Computed values

[r2SCAN ΔSCF on r2SCAN+rVV10 geometries] bare Co(0001), surface Co atom (bonded to 9 Co, and to 2 C and Ru of the adsorbate; 0.1 Å above the adsorbate-free surface's top heavy atom) beside intact adsorbed tricarbonyl(1,3-cyclohexadiene)ruthenium, coverage 1.19 per nm² (remark: its lab check passed, but had no case like this; its calibration, in a metal, may not carry over; about the mean of a spin-split line): Co 2p3/2 binding energy (referenced to the Fermi level, calibrated to one measured line) = 778.32 eV